{"formula": "an O vacancy near the interface of nitrided SiO2 on Si(001)", "case": "0.1 Å into the amorphous SiO2 from interface 1, at a site bonded to 2 Si", "xc": "HSE06", "remark": "one site in one model; shallow levels aren't counted", "stable charge across the gap of Si [e]": 0.00}